{"compound": "BaAu2GaSi", "space_group": "P4/nmm", "method": "r²SCAN+SOC", "remark": "doubtful: it includes the strain energy of another functional's geometry", "formation energy [eV/atom]": -0.58}
{"compound": "Pd3In7", "space_group": "Im-3m", "system": "Bi-for-Pd substitution (Bi(Pd)), 1 in 12", "method": "AM05", "density of states within about 0.4 eV of the Fermi level [states/eV per atom]": 0.296}
{"compound": "Ga5Al2P5As2", "space_group": "Cm", "system": "neutral P vacancy (site 1 of 5), 28-atom cell", "method": "r2SCAN meta-GGA", "mean outward shift of the defect site's first shell of neighbours [Å]": -0.172, "largest shift of a host atom [Å]": 0.594}
{"compound": "W5Ag2", "space_group": "C2/m", "system": "(110) surface, 4.4 Å film", "method": "r²SCAN+SOC", "work function [eV]": 4.43}